DFT results

- ZnAl2GeN4 (Pmn21): r2SCAN meta-GGA magnetization M 0.00 μB per atom
- ZnSbSe₂S (P3̄m1, trigonal): r2SCAN+rVV10 magnetization M 0.00 μB per atom